First-principles data

FeIn2S4 (space group I-42m) / r²SCAN+rVV10 / bulk over shear modulus: 2.00 / longitudinal sound speed: 3.98 km/s / transverse sound speed: 2.18 km/s / mean sound speed: 2.43 km/s / Debye temperature: 251 K / minimum lattice thermal conductivity: 0.56 W/(m K)
Mn6FeCo (space group P4/mmm) / r2SCAN meta-GGA / volume: 12.7 Å³/atom
LiMgPSe4 (space group I-4) / r²SCAN+rVV10 / electron density of states mass: 0.82 m_e / effective density of conduction states at 300 K: 1.8e+19 per cm³ / distance to the next conduction band: 1.64 eV / hole mass: 1.2 m_e / hole density of states mass: 1.9 m_e / effective density of valence states at 300 K: 6.5e+19 per cm³
KPuSnF6 (space group P3) / r2SCAN meta-GGA / energy of formation: -3.31 eV/atom
LuAl3(BO3)4 (space group R32) / r2SCAN meta-GGA / field gradient Vzz (Lu): -10.7 ×10²¹ V/m² / field gradient's asymmetry (Lu): 0.00 / quadrupole coupling size (Lu): 904 MHz / highest NQR line (Lu): 194 MHz / field gradient Vzz (Al): -0.36 ×10²¹ V/m² / field gradient's asymmetry (Al): 0.11
Mg2AsN3 (space group Cmc2_1) / r2SCAN meta-GGA / electron density of states mass: 0.30 m_e / effective density of conduction states at 300 K: 4e+18 per cm³ / distance to the next conduction band: 1.69 eV / hole mass: 1.4 m_e / hole density of states mass: 3.0 m_e / effective density of valence states at 300 K: 1.3e+20 per cm³
NaCu3TiTe4 (space group P-43m) / r²SCAN + SOC / valence split off energy: 0.21 eV / valence spin splitting: 0.00 meV / conduction spin splitting: 0.00 meV
CeZnPN (space group R-3m) / r2SCAN meta-GGA / elastic constant (C11): 196 GPa / elastic constant (C12): 79.3 GPa / elastic constant (C13): 55.7 GPa / elastic constant (C33): 175 GPa / elastic constant (C44): 50.0 GPa / elastic constant (C14): 1.5 GPa
RbAtF (space group I4/mmm) / r²SCAN+rVV10 / energy above hull: 52 meV/atom / density: 5.61 g/cm³ / formation energy with spin-orbit coupling: -1.871 eV/atom
LaCuTeS (space group R-3m) / r²SCAN+rVV10 / mean Bader charge (La): 1.84 e / mean Bader charge (Cu): 0.26 e / mean Bader charge (Te): -0.85 e / mean Bader charge (S): -1.24 e
Sc6MgAl (space group P4/mmm) / r2SCAN meta-GGA / interband ε2 (0.5 eV): 64 / interband ε2 (0.75 eV): 50 / interband ε2 (1 eV): 34 / interband ε2 (1.25 eV): 27 / interband ε2 (1.5 eV): 22 / interband ε2 (2 eV): 13
Cs3La2ScSe6 (space group C2/m) / r²SCAN+rVV10 / electron mass (along b): 0.58 m_e / electron mass (normal to the bc plane): 0.59 m_e / electron mass (along c): 0.71 m_e
YRh2Si (space group Cmcm) / r2SCAN meta-GGA / resistivity times mean free path along worst axis: 24.9 ×10⁻¹⁶ Ω m²
Mn3CP (space group Cmcm) / r2SCAN meta-GGA / resistivity times mean free path along worst axis: 34.3 ×10⁻¹⁶ Ω m²
SrMgPd2In4 (space group Amm2) / r2SCAN meta-GGA (remark: metallic, and in good metals electrons carry most of the heat) / bulk over shear modulus: 2.35 / longitudinal sound speed: 3.82 km/s / transverse sound speed: 1.99 km/s / mean sound speed: 2.23 km/s / Debye temperature: 234 K / minimum lattice thermal conductivity: 0.54 W/(m K)
Ca2ZnAsP (space group Cmc2_1) / r²SCAN shifted to the HSE06 gap / refractive index at 589 nm (along a): 3.41 / refractive index at 589 nm (along b): 3.52 / refractive index at 589 nm (along c): 3.51